{"formula": "gaseous MoCpMe⁺", "case": "quartet, cation of: (cyclopentadienyl)(methyl)molybdenum", "xc": "ωB97X-D3(BJ)", "zero-point energy [eV]": 3.236}
{"formula": "isolated Co⁰–Ni⁰ atom pair", "case": "most stable electronic state found, E = 0 for the dissociated atoms", "xc": "scalar-relativistic MP2", "remark": "not checked against measurements; less sure, as one determinant describes the pair poorly; far from CCSD(T), as second order isn't enough", "interatomic potential energy U(r) at r = 1.3 Å [eV]": 11.61, "interatomic potential energy U(r) at r = 1.4 Å [eV]": 5.919}
{"formula": "the aqueous cleavage of the Si-O bond of Si(OH)3-OSi(OH)3 (a cluster model of SiO2) by OH⁻", "case": "3 further explicit waters, etchant at 1 mol/L, associative path", "xc": "ωB97M-V/C-PCM//B3LYP-D4", "remark": "this method missed its lab check", "ΔG of the reactant complex vs. separated reactants (25 °C) [kJ/mol]": -33.9, "first transition-state free energy with respect to infinitely separated reactants (silicon–oxygen bond formation and hydrogen transfer, 25 °C) [kJ/mol]": 12.3, "G(adduct intermediate) − G(separated reactants) at 25 °C [kJ/mol]": -12.4, "Gibbs energy of the Si–O cleavage transition state (TS2) at 25 °C measured from the reactants at infinite separation [kJ/mol]": 11.4, "ΔG of the product complex vs. separated reactants (25 °C) [kJ/mol]": -23.0}
{"formula": "an adlayer of SiCl on Si-terminated NbSi2(10-12)", "case": "1.53 nm² cell", "xc": "rev-vdW-DF2", "Φ(θ = 7.8 nm⁻²) [eV]": 5.52, "mean Bader charge per adsorbate at 7.8 per nm² [e]": -0.13, "Φ(θ = 8.5 nm⁻²) [eV]": 5.47, "mean Bader charge per adsorbate at 8.5 per nm² [e]": -0.13}
{"formula": "one Y atom on free-standing pristine monolayer h-BN", "case": "at the transition state for passing through", "xc": "r2SCAN+rVV10", "sheet deformation energy [eV]": 13.83}
{"formula": "diamond cubic Si", "sg": "Fd-3m, #227", "case": "F–C defect pair (F_i–C_i), charge 0, spin 1/2, about Cs symmetry, nucleus: F with 1 Si at 1.66 Å, part of the defect, 2.7 Å from the atom with the most spin", "xc": "PBEsol on HSE06 geometries", "remark": "sensitive to the k-mesh; rough, as it's sensitive to the k-mesh; in a test radical the isotropic part was over 25% off the all-electron value", "isotropic ¹⁹F hyperfine coupling constant [MHz]": -3.32, "anisotropic ¹⁹F hyperfine constant b (A∥ = a + 2b) [MHz]": 0.71}
{"formula": "gaseous F3NO", "case": "name: trifluoramine oxide", "xc": "r2SCAN-D4//ωB97X-D3(BJ)", "remark": "not checked against measurements", "vertical ionisation energy (VIE) [eV]": 13.95, "adiabatic IE to a weakly bound cationic complex of fragments [eV]": 12.71, "AEA [eV]": 3.12, "E(neutral) − E(anion) at the anion's equilibrium geometry [eV]": 5.16}
{"formula": "TaN", "sg": "P-6m2, #187", "case": "WC prototype, tensile loading in the [2-1-10] direction at fixed hydrostatic pressure P = 4 GPa, other stresses relaxed, stress and strain referenced to equilibrium at P", "xc": "r2SCAN", "length of the most stretched Ta–N bond at 27.5% tensile strain [Å]": 2.421}
{"formula": "bixbyite In2O3", "sg": "Ia-3", "case": "H on O's site, charge +1, no free-carrier scattering, 1e20 defects/cm³", "xc": "r2SCAN + T-matrix and Boltzmann transport", "remark": "this method missed its lab check on dopants that give free carriers; the defect's scattering is probably a little low; rough, as an atom is too loosely held to be harmonic", "mean defect-induced phonon scattering rate at 0.5 THz [ns⁻¹]": 0.11, "mean defect-induced phonon scattering rate at 1 THz [ns⁻¹]": 2.3, "mean defect-induced phonon scattering rate at 1.5 THz [ns⁻¹]": 22, "mean defect-induced phonon scattering rate at 2 THz [ns⁻¹]": 89, "mean defect-induced phonon scattering rate at 3 THz [ns⁻¹]": 52, "mean defect-induced phonon scattering rate at 4 THz [ns⁻¹]": 49}
{"formula": "amorphous Ga2O3", "case": "O atom (neighbours Ga at 1.83 Å (which has 3 O), Ga at 1.85 Å (4 O), Ga at 1.85 Å (4 O); 3.69 Å from the defect) at an O vacancy holding one H (charge 0; as H on metal; the missing O was bonded to 3 Ga; nearest metals Ga at 1.7 Å, Ga at 1.8 Å, Ga at 2.4 Å, Ga at 3.0 Å and Ga at 3.2 Å)", "xc": "r2SCAN", "remark": "a learned potential made the glass; this form is never the stable one in HSE06", "Ns↑ − Ns↓ in the atom's PAW sphere [electrons]": 0.006, "p contribution to the atom's net spin in its projector augmented-wave (PAW) sphere [electrons]": 0.078}
{"formula": "gas-phase reaction e + CoCl2(AsH3) → AsH3⁺ + CoCl2 + 2e", "xc": "CCSD(T)//ωB97X-D3(BJ)", "remark": "not checked against measurements", "thermochemical threshold at 0 K [eV]": 10.21}
{"formula": "aq. reaction producing HCl + SiF(OH)3 from HF + SiCl(OH)3", "case": "1 M undissociated species in pure water, implicit solvent only", "xc": "LC-ωPBE-D3(BJ)/SMD//B3LYP-D4", "remark": "checked against only a few measurements; the continuum hydrates HF too weakly", "Gibbs free energy change for the reaction at 25 °C [kJ/mol]": -41.1}
{"formula": "Ge(111) surface with each topmost Ge atom bonded to one Cl atom", "case": "etch step (*Ge)3GeCl + HF(g) → (*Ge)2GeClF + *GeH (HF breaking the Ge-Ge back bond), 1.25 nm² slab model", "xc": "transition-state theory on HSE06-D3(BJ)//r2SCAN+rVV10 with a ωB97M-V cluster correction", "remark": "r2SCAN+rVV10 missed its lab check on barriers", "log10 of the reaction rate per free site in s⁻¹ from the gas phase at 1 Torr and 25 °C": -37.5, "log10 of the reaction rate per free site in s⁻¹ from the gas phase at 1 Torr and 250 °C": -20.4, "log10 of the reaction rate per free site in s⁻¹ from the gas phase at 1 Torr and 600 °C": -11.1, "log10 of the forward rate constant (s⁻¹) at 25 °C, starting from the adsorbed reactant": -30.8}
{"formula": "SiHOH adsorbed on Mo(111)", "xc": "rev-vdW-DF2", "remark": "this method missed its lab check", "formation energy w.r.t. H2O(g) + SiH4(g) + H2(g) [eV]": -3.02}
{"formula": "OH-terminated a-WO3 (4.1 OH/nm²) as a model for tungsten native oxide", "case": "reaction O-H* + HfCp2Me2 → O-Hf(C5H5)2Me* + CH4 (HfCp2Me2 = bis(cyclopentadienyl)dimethylhafnium), slab cell with a surface area of 1.46 nm²", "xc": "rev-vdW-DF2//r2SCAN+rVV10", "remark": "not checked against measurements; one patch of a glass that a learned potential made", "reaction energy to the adsorbed products, relative to the separated reactants [eV]": -2.93, "ΔEr for non-interacting reactants going to non-interacting products [eV]": -2.71, "desorption energy E_des of the gas-phase product [eV]": 0.21}
{"formula": "4H-SiC", "case": "vacancy–Te defect pair (Va_Si–Te_Si), in the lowest-lying minimum on its diffusion path", "xc": "HSE06", "remark": "a rival form or path lies close; the supercell may bias an open shell's anisotropy; not checked against measurements", "lowest principal value of the elastic dipole tensor for q = +1, EF = E_VBM (positive = expansive) [eV]": -18.4, "second-largest principal value of the elastic dipole tensor Pij at q = +1 with the Fermi level at the valence band edge (positive sign for expansion) [eV]": 1.7, "largest elastic dipole eigenvalue at charge +1, Fermi energy at the valence-band maximum (positive if the lattice expands) [eV]": 11.8}
{"formula": "a shorted capacitor of polar (Pca21) Hf0.5Zr0.5O2 (001) between Mo(110) electrodes", "case": "8 cation planes thick, ordered alloy, bcc Mo strained to fit the film, abrupt single-domain model, polarization counted from cubic fluorite, with 1/2 O added and 1/2 H added for each outermost cation at its top interface", "xc": "LDA on r2SCAN+rVV10 geometries", "remark": "not checked against measurements; such voltages were far off in lab checks, mostly with the wrong sign", "V_built-in (top-electrode minus bottom-electrode electron barrier, zero electric displacement) [V]": 0.14}
{"formula": "C", "sg": "Fd-3m, #227", "case": "F at a substitutional site, using elemental reference phases for the atomic chemical potentials", "xc": "r2SCAN with HSE06 band edges", "remark": "not checked against measurements", "defect formation energy with EF halfway between the VBM and CBM [eV]": 6.73, "lowest-formation-energy charge state at midgap [e]": 0.00}
{"formula": "CuAu-ordered Ga0.5Al0.5As", "sg": "P-4m2, #115", "case": "C interstitial defect, atomically ordered alloy", "xc": "r2SCAN with HSE06 band edges", "remark": "a lower state may be missing", "(0/+) charge transition level above the VBM [eV]": 0.43, "(0/+) charge transition level below the CBM [eV]": 1.41}
{"formula": "Ge-doped polar orthorhombic ZrO2 (Pca2₁) with Ge on 6.25% of cation sites", "case": "biaxially strained (-3%) (001) film, one Zr30Ge2O64 special quasi-random supercell, monodomain state, direction 1 the long axis and direction 3 the polar axis, with P measured from fluorite", "xc": "r2SCAN+rVV10", "remark": "not checked against measurements", "out-of-plane d33,f of a substrate-clamped film [pm/V]": -2.20}
{"formula": "gas-phase reaction NH3 + Si(CH3)(OSiH3)3 → CH4 + Si(NH2)(OSiH3)3", "case": "second reactant: a molecular model of a methyl; surface modeled: a low-k organosilicate", "xc": "ωB97X-D3(BJ)", "length of the newly formed H–C bond in the first product [Å]": 1.10, "H-C Mayer BO (bond formed, product 1)": 1.00, "d(Si–N) of the new bond in the second product [Å]": 1.70, "Si-N Mayer BO (bond formed, product 2)": 1.31, "Hirshfeld partial charge on Si at the reaction center of the second product [e]": 0.58}
{"formula": "Si–O bond rupture in Si(OH)F2-OH on reaction with HF in aqueous medium", "case": "with 3 extra explicit water molecules and 1 M etchant, via an associative route", "xc": "B3LYP-D4/C-PCM", "remark": "this method missed its lab check", "free energy rise between the two structures that determine the ωB97M-V barrier (25 °C) [kJ/mol]": 30.4}
{"formula": "methylated amorphous SiO2 with 2.8 Si-CH3/nm² and 1.4 OH/nm² (model of SiOCH)", "case": "reaction O-H* + Ru(tmm)(CO)3 → O-Ru(CO)3(tmm·H)* (Ru(tmm)(CO)3 = tricarbonyl(trimethylenemethane)ruthenium) at a full inhibitor layer of (dimethylamino)trimethylsilane (bound by SiMe3(NMe2) + H* → SiC3H9* + C2H7N; 0.7 per nm²), slab cell with a surface area of 1.45 nm²", "xc": "rev-vdW-DF2//r2SCAN+rVV10", "remark": "not checked against measurements; one patch of a glass that a learned potential made; the slab may have a lower form", "ETS relative to the separated reactants [eV]": 1.36, "activation barrier from the adsorbed state [eV]": 1.85, "change in transition-state energy due to the inhibitor (inhibited − uninhibited, most favorable site on each) [eV]": 0.90, "reaction energy to the adsorbed products, relative to the separated reactants [eV]": 0.46}
{"formula": "amorphous InGaZnO4 of low density (5.24 g/cm³)", "case": "O atom (neighbours Zn at 1.93 Å (which has 4 O), In at 2.01 Å (3 O), In at 2.12 Å (5 O); 2.68 Å from the defect) at an O vacancy (charge +1; the missing O was bonded to 3 In and 1 Zn; nearest metals In at 1.6 Å, In at 2.0 Å, In at 2.8 Å, Zn at 2.8 Å and Zn at 3.3 Å)", "xc": "r2SCAN", "remark": "not checked against measurements; a learned potential made the glass; this form is never the stable one in HSE06", "¹⁷O isotropic hfcc [MHz]": -41.3, "smallest-magnitude principal component of the oxygen-17 hyperfine interaction [MHz]": -23.5, "principal ¹⁷O HFCC (middle in magnitude) [MHz]": -24.1, "largest-magnitude principal component of the oxygen-17 hyperfine interaction [MHz]": -76.5}
{"formula": "fluorite-type CoSi2", "sg": "Fm-3m", "xc": "r2SCAN (VASP)", "remark": "not checked against measurements", "areal ballistic conductance for transport normal to the (001) plane [×10¹⁵ S/m²]": 0.788, "areal ballistic conductance for transport normal to the (110) plane [×10¹⁵ S/m²]": 0.800, "areal ballistic conductance for transport normal to the (111) plane [×10¹⁵ S/m²]": 0.825, "⟨G/A⟩ in the ballistic limit, averaged over all plane normals [×10¹⁵ S/m²]": 0.803}
{"formula": "clean Cu(111)", "case": "reaction HfCl4 → HfCl3* + Cl* at a full inhibitor layer of butanethiol (bound by BuSH → C4H9S* + ½ H2; 6.1 per nm²), surface cell area 1.48 nm², p = 10 Pa", "xc": "transition-state theory on optB88-vdW//r2SCAN+rVV10", "remark": "not checked against measurements; a higher saddle may lie on the way; a product has no bond to the surface, and might desorb; an inhibitor lifts off the surface, over an unknown barrier; includes a rearrangement of the surface; the inhibitors move aside, over an unknown barrier; with estimated vibrations", "log10(net TOF / s⁻¹) at 150 °C, without competing reactions": -21.6, "log10(net TOF / s⁻¹) at 250 °C, without competing reactions": -17.4, "log10(net TOF / s⁻¹) at 350 °C, without competing reactions": -14.6}
{"formula": "clean Ta(110)", "case": "C atom (in C8H10O2Ru; bonded to 3 C and Ru; one of 2 alike) of the adsorbed product of the step Ru(dmbd)(CO)3 → Ru(dmbd)(CO)2* + CO* (dmbd = 2,3-dimethylbutadiene), θ = 0.81 nm⁻²", "xc": "r2SCAN on r2SCAN+rVV10 geometries", "remark": "the product may have lower forms; a charge-transfer final state, so the main line may lie higher", "C Bader charge (core-hole state, incl. hole charge) [e]": -1.20, "Bader electron gain ΔN of the adsorbate in response to core ionization (overestimates the transferred charge)": 0.83}
{"formula": "the Σ99 (557)[1-10] symmetric tilt grain boundary in fcc Al", "xc": "r2SCAN", "remark": "not checked against measurements", "work of separation per unit area [J/m^2]": 1.52}
{"formula": "short-circuited Nb(110)/wurtzite AlN(0001)/Nb(110) capacitor", "case": "8 cation planes thick, bcc Nb strained to fit the film, abrupt single-domain model, planes counted from the interface that the polarization points away from", "xc": "r2SCAN+rVV10", "remark": "not checked against measurements", "layer-resolved out-of-plane cation–anion polar shift (cation layer 7) [Å]": 0.60, "layer-resolved out-of-plane cation–anion polar shift (cation layer 8) [Å]": 0.63}
{"formula": "zinc-blende Si0.5Ge0.5", "sg": "F-43m, #216", "case": "vacant Si site, an ordered alloy, charge +1, spin 1/2, about C3v symmetry, nucleus: Ge with 3 Si at 2.40 to 2.42 Å, 3.78 Å from the atom with the most spin, mean of 3 alike", "xc": "HSE06", "remark": "sensitive to the k-mesh", "spin density integrated over the atom's Voronoi cell [electrons]": 0.045, "Ns↑ − Ns↓ in the atom's PAW sphere [electrons]": 0.006, "l = 1 component of the spin population in the atom's PAW sphere [electrons]": 0.017, "d-orbital spin population in the atom's PAW sphere [electrons]": 0.001}
{"formula": "substrate-free HfO2 film 3 cation layers thick, cut parallel to the (111) plane of the monoclinic P21/c crystal", "case": "4 H2O adsorbed on each surface per 49 Å² cell", "xc": "r2SCAN+rVV10", "remark": "the same calculation in HSE06 missed its lab check; sensitive to the arrangement of H; the k-mesh can miss a band edge", "ionization energy from the bulk VBM averaged over both surfaces [eV]": 6.28}
{"formula": "bcc Mo(110)/N-terminated rocksalt TiN(111)/bcc Mo(110) heterostructure with a TiN thickness of 11 atomic planes", "case": "bottom-to-top order, commensurate at 10:9:10 surface unit cells, ≤0.9% strain, close-packed directions aligned", "xc": "r2SCAN", "remark": "an idealized interface", "Bader charge per area on the lower Mo (positive = electron loss) [e/nm²]": 9.8, "Bader charge per area on the TiN (positive = electron deficit) [e/nm²]": -19.6, "σ_Bader(Mo, top) [e/nm²]": 9.8}